Calculated properties

HSE06 on r2SCAN geometries predicts that an O atom (bonded to 1 In, 1 Ga and 2 Zn; 3.11 Å from the defect) at an O vacancy (charge 0; the missing O was bonded to 3 In; nearest metals In at 1.7 Å, In at 1.9 Å, In at 2.0 Å, Zn at 3.1 Å and Zn at 3.4 Å) in a-InGaZnO$_4$ (low density, 4.75 g/cc) (remark: such values missed their lab check; a learned potential made the glass) has a quadrupole coupling C_Q of ¹⁷O of 3.76 MHz.